Simulation summary

CsHS₂O₆F₂ (C2/c, monoclinic), electrons by r2SCAN + SOC → Seebeck coefficient S at T = 300 K and doping concentration 1e+18 cm⁻³ -422 μV K⁻¹, Seebeck coefficient S at T = 300 K and doping concentration 1e+19 cm⁻³ -230 μV K⁻¹, Seebeck coefficient S at T = 300 K and doping concentration 1e+20 cm⁻³ -77 μV K⁻¹
CaSnB₂O₆ (R-3, rhombohedral), electrons by HSE06 + SOC → Seebeck coefficient S at T = 300 K and doping concentration 1e+18 cm⁻³ -452 μV K⁻¹, Seebeck coefficient S at T = 300 K and doping concentration 1e+19 cm⁻³ -258 μV K⁻¹, Seebeck coefficient S at T = 300 K and doping concentration 1e+20 cm⁻³ -97 μV K⁻¹, Seebeck coefficient S at T = 300 K and doping concentration 1e+21 cm⁻³ -30 μV K⁻¹
V₂ZrBaO₈ (P-3m1, trigonal), electrons by HSE06 + SOC → Seebeck coefficient S at T = 300 K and doping concentration 1e+18 cm⁻³ -573 μV K⁻¹, Seebeck coefficient S at T = 300 K and doping concentration 1e+19 cm⁻³ -377 μV K⁻¹, Seebeck coefficient S at T = 300 K and doping concentration 1e+20 cm⁻³ -198 μV K⁻¹, Seebeck coefficient S at T = 300 K and doping concentration 1e+21 cm⁻³ -69 μV K⁻¹
HfLa₂SrO₆ (R3, rhombohedral), electrons by HSE06 + SOC → Seebeck coefficient S at T = 300 K and doping concentration 1e+18 cm⁻³ -412 μV K⁻¹, Seebeck coefficient S at T = 300 K and doping concentration 1e+19 cm⁻³ -222 μV K⁻¹, Seebeck coefficient S at T = 300 K and doping concentration 1e+20 cm⁻³ -76 μV K⁻¹, Seebeck coefficient S at T = 300 K and doping concentration 1e+21 cm⁻³ -40 μV K⁻¹
ZnCaBaSb₂ (Cmc2₁, orthorhombic), holes by r2SCAN + SOC (remark: The undoped crystal's own electrons and holes change the coefficient by 10 μV/K or more up to 10¹⁸ per cm³ at 300 K, up to 10¹⁹ at 600 K and up to 10¹⁹ at 900 K, and the second set's often at heavier doping and lower temperature too. Those values, of which some even have their sign reversed, hang on the gap, and on giving electrons and holes the same relaxation time. r2SCAN usually makes a gap too narrow. HSE06 gives these bands a gap of 0.36 eV) → Seebeck coefficient S at T = 300 K and doping concentration 1e+18 cm⁻³ 356 μV K⁻¹, Seebeck coefficient S at T = 300 K and doping concentration 1e+19 cm⁻³ 186 μV K⁻¹, Seebeck coefficient S at T = 300 K and doping concentration 1e+20 cm⁻³ 76 μV K⁻¹, Seebeck coefficient S at T = 300 K and doping concentration 1e+21 cm⁻³ 20 μV K⁻¹
TaLa₃O₇ (Cmmm, orthorhombic), electrons by r2SCAN + SOC → Seebeck coefficient S at T = 300 K and doping concentration 1e+18 cm⁻³ -606 μV K⁻¹, Seebeck coefficient S at T = 300 K and doping concentration 1e+19 cm⁻³ -409 μV K⁻¹, Seebeck coefficient S at T = 300 K and doping concentration 1e+20 cm⁻³ -219 μV K⁻¹, Seebeck coefficient S at T = 300 K and doping concentration 1e+21 cm⁻³ -52 μV K⁻¹
HgAg₂GeTe₂Se₂ (C2, monoclinic), electrons by r2SCAN + SOC (remark: The undoped crystal's own electrons and holes change the coefficient by 10 μV/K or more up to 10¹⁸ per cm³ at 600 K and up to 10¹⁹ at 900 K, and the second set's often at heavier doping and lower temperature too. Those values hang on the gap, and on giving electrons and holes the same relaxation time. r2SCAN usually makes a gap too narrow. HSE06 gives these bands a gap of 0.46 eV) → Seebeck coefficient S at T = 300 K and doping concentration 1e+18 cm⁻³ -186 μV K⁻¹, Seebeck coefficient S at T = 300 K and doping concentration 1e+19 cm⁻³ -75 μV K⁻¹, Seebeck coefficient S at T = 300 K and doping concentration 1e+20 cm⁻³ -65 μV K⁻¹
SnGaZnSb₃ (Imm2, orthorhombic), holes by r2SCAN + SOC (remark: The undoped crystal's own electrons and holes change the coefficient by 10 μV/K or more up to 10¹⁹ per cm³ at 300 K, up to 10²⁰ at 600 K and up to 10²⁰ at 900 K, and the second set's often at heavier doping and lower temperature too. Those values, of which some even have their sign reversed, hang on the gap, and on giving electrons and holes the same relaxation time. r2SCAN can close a real gap) → Seebeck coefficient S at T = 300 K and doping concentration 1e+18 cm⁻³ -52 μV K⁻¹, Seebeck coefficient S at T = 300 K and doping concentration 1e+19 cm⁻³ 107 μV K⁻¹, Seebeck coefficient S at T = 300 K and doping concentration 1e+20 cm⁻³ 71 μV K⁻¹
type-II clathrate germanium, electrons by r2SCAN + SOC (remark: The undoped crystal's own electrons and holes change the coefficient by 10 μV/K or more up to 10¹⁸ per cm³ at 900 K, and the second set's often at heavier doping and lower temperature too. Those values hang on the gap, and on giving electrons and holes the same relaxation time. r2SCAN usually makes a gap too narrow. In the DFT code and without spin-orbit coupling, HSE06 gives these bands a gap of 1.43 eV) → Seebeck coefficient S at T = 300 K and doping concentration 1e+18 cm⁻³ -399 μV K⁻¹, Seebeck coefficient S at T = 300 K and doping concentration 1e+19 cm⁻³ -209 μV K⁻¹, Seebeck coefficient S at T = 300 K and doping concentration 1e+20 cm⁻³ -67 μV K⁻¹
SnInSbSe (R3m, rhombohedral), holes by HSE06 + SOC → Seebeck coefficient S at T = 300 K and doping concentration 1e+18 cm⁻³ 28 μV K⁻¹, Seebeck coefficient S at T = 300 K and doping concentration 1e+19 cm⁻³ 31 μV K⁻¹, Seebeck coefficient S at T = 300 K and doping concentration 1e+20 cm⁻³ 37 μV K⁻¹, Seebeck coefficient S at T = 300 K and doping concentration 1e+21 cm⁻³ 23 μV K⁻¹
In₄HgP₄S (R3m, rhombohedral), holes by HSE06 + SOC → Seebeck coefficient S at T = 300 K and doping concentration 1e+18 cm⁻³ 445 μV K⁻¹, Seebeck coefficient S at T = 300 K and doping concentration 1e+19 cm⁻³ 259 μV K⁻¹, Seebeck coefficient S at T = 300 K and doping concentration 1e+20 cm⁻³ 116 μV K⁻¹, Seebeck coefficient S at T = 300 K and doping concentration 1e+21 cm⁻³ 44 μV K⁻¹
RuSi₂ (Cmce, orthorhombic), holes by r2SCAN + SOC (remark: The undoped crystal's own electrons and holes change the coefficient by 10 μV/K or more up to 10¹⁸ per cm³ at 900 K, and the second set's often at heavier doping and lower temperature too. Those values hang on the gap, and on giving electrons and holes the same relaxation time. HSE06 gives these bands a gap of 1.13 eV) → Seebeck coefficient S at T = 300 K and doping concentration 1e+18 cm⁻³ 281 μV K⁻¹, Seebeck coefficient S at T = 300 K and doping concentration 1e+19 cm⁻³ 112 μV K⁻¹, Seebeck coefficient S at T = 300 K and doping concentration 1e+20 cm⁻³ 44 μV K⁻¹